Simulation summary

| crystal | symmetry | theory | result |
|---|---|---|---|
| Ba₃Dy₄O₉ | P6̄2c | r2SCAN meta-GGA | mass density 7.35 g cm⁻³; formation energy ΔEcp relative to the most competing phases 63 meV per atom |
| Mn₃V₂O₈ (manganese(II) orthovanadate) | C2/m | r2SCAN meta-GGA | mass density 4.77 g cm⁻³; cohesive energy 5.53 eV atom⁻¹ |